We ran DFT-r2SCAN on Pt4As8H in P1 (no spin) and found that its calculated band gap Eg is 0.0 eV.
We ran DFT-HSE06 on Pb7SnTe8 in No. 2 and found that its calculated band gap Eg is 0.9 eV.
We ran DFT-HSE06 on AlAs2Cs2Li in No. 72 and found that its calculated band gap Eg is 2.1 eV.
When H2PtSr2 in No. 62 (nonmagnetic calculation) is calculated with DFT-r2SCAN, the calculated band gap Eg is 1.6 eV.